DFT results

| compound | space group | case | theory | EA [eV] | measured |
|---|---|---|---|---|---|
| (100)-oriented tetragonal hafnium oxide surface | - | film 10.8 angstroms in thickness | optB88-vdW | 2.27 | HfO2 (phase not stated): electron affinity 2.5 eV |
| (110)-oriented cubic aluminum phosphide surface | - | film 5.8 angstroms in thickness | PBE+D3 | 5.15 | - |
| In₃PAsSb | - | thin (100)-oriented layer, ~9 Å thick ({100} of the parent tetragonal lattice), outermost As replaced by Bi | SCAN | 4.04 | - |
| HfNCl | R-3m | sheet, 1 layer | PBEsol | 4.32 | - |